Task: estimate the r²SCAN result for Ca2Co3Ga9 (C2/c).
Answer: plasma energy ħω_p 2.86 eV, rms Fermi velocity ⟨v_F²⟩^(1/2) 3.53 ×10⁵ m/s, bulk resistivity × electron mean free path 23.5 ×10⁻¹⁶ Ω m², lowest plasma frequency ωp 1.59 eV, max. plasma freq. 3.47 eV and resistivity–mean free path product along the best axis 17.2 ×10⁻¹⁶ Ω m²